Computed values

1. FeNi4 (space group Cmmm), (131) surface: r2SCAN surface energy 2.45 J/m2
2. cubic Pd3Zn (space group Pm-3m, cubic), (2 1 1)-oriented surface: r2SCAN surface energy 1.54 J/m2
3. orthorhombic Ba2SnTe3 (space group Pnma, orthorhombic), (1 0 0)-oriented surface: r2SCAN+rVV10 surface energy 0.43 J/m2
4. Zn3Ta2O8 (space group C2/c), (110) surface: r2SCAN surface energy 0.74 J/m2
5. orthorhombic Ni3RuSi2 (space group Pmc2_1, orthorhombic), (1 3 0)-oriented surface, non-spin-polarized: r2SCAN surface energy 2.32 J/m2
6. WAlSi (space group P3212), (11-20) surface: LDA surface energy 2.58 J/m2
7. trigonal InSnSb (space group P3m1, trigonal), (0001)-oriented surface: RPBE surface energy 0.22 J/m2
8. CrVO3 (space group R3c), (0001) surface: r2SCAN+U+rVV10 (remark: may be polar) surface energy 2.08 J/m2
9. orthorhombic BaNpO4 (space group Pbcm, orthorhombic), (1 0 1)-oriented surface: r2SCAN surface energy 0.83 J/m2
10. orthorhombic Ti4NiC2 (space group Cmcm, orthorhombic), (0 0 1)-oriented surface, non-spin-polarized: r2SCAN surface energy 2.44 J/m2
11. Sr2Au3Zn5 (space group Ibam), (010) surface: r2SCAN (remark: perhaps lowered by a distortion) surface energy 0.79 J/m2
12. hexagonal Sc3Zr2Sb3 (space group P6_3/mcm, hexagonal), (10-12)-oriented surface: r2SCAN surface energy 1.22 J/m2
13. rhombohedral Ca4Mg3 (space group R-3, rhombohedral), (3-2-12)-oriented surface: r2SCAN surface energy 0.59 J/m2
14. monoclinic Hg5Se (space group C2/m, monoclinic), (0 0 1)-oriented surface: r2SCAN+rVV10 surface energy 0.39 J/m2
15. RbAg7Ta4Nb4O24 (space group I4mm), (101) surface: r2SCAN (remark: perhaps lowered by a distortion) surface energy 1.17 J/m2
16. tetragonal TmAgTe2 (space group P-42_1m, tetragonal), (1 0 1)-oriented surface: r2SCAN+rVV10 surface energy 0.65 J/m2